We ran HSE06 on a regular Si atom (as a self-trapping site) near the interface of HfO2/SiO2 on Si(110) (1.6 Å into the amorphous SiO2 from interface 3, the second interface of SiO2 with HfO2, at a site bonded to 4 O) (remark: one site in one model; shallow levels aren't counted) and found that its defect charge stable across the Si bandgap is 0.00 e.

When a Si dangling bond (backed by three O) with added F near the interface of SiO2 on Si(111) (4.8 Å into the amorphous SiO2 from interface 2) is calculated with r2SCAN (remark: one site in one model; shallow levels aren't counted; a lower structure may be missing), the defect charge stable across the Si bandgap is 0.00 e.